Calculated properties

Within HSE06 on r²SCAN geometries, an O atom (bonded to 2 In and 1 Ga; 3.74 Å from the defect) at an O vacancy holding two H (charge +2; as one H on metal and a hydroxyl; the missing O was bonded to 1 In, 1 Ga and 2 Zn; nearest metals Ga at 1.8 Å, Zn at 2.1 Å, In at 2.3 Å, Zn at 2.5 Å and Zn at 3.3 Å) in melt-quenched amorphous InGaZnO4 (quench rate 270 K/ps) (remark: such values missed their lab check; a learned potential made the glass) is found to have a nuclear quadrupole coupling constant C_Q of ¹⁷O of 5.21 MHz.